First-principles data

| Formula | System | Theory | Result |
|---|---|---|---|
| dication [Ru(C3H4N2)(OH)(H2O)4]²⁺ in water | octahedral, doublet, ligand bound by 1 ring N, protonated at ring N; ligand, in any protonation state: imidazole | B3LYP-D4/C-PCM with no outer waters | d(Ru–N_ring) 2.037 Å; bond distance between ruthenium and the hydroxyl oxygen 1.915 Å; shortest ruthenium–water bond length 2.067 Å; maximum Ru–O(water) bond length 2.154 Å |
| Ru(C2H3N3)2(H2O)4³⁺ (aq) | octahedral, doublet, ligand bound by 2 ring N, protonated at ring N ×2; ligand, in any protonation state: 1,2,4-triazole | B3LYP-D4/C-PCM with no outer waters | d(Ru–N_ring) 2.004 Å; shortest ruthenium–water bond length 2.075 Å; maximum Ru–O(water) bond length 2.095 Å |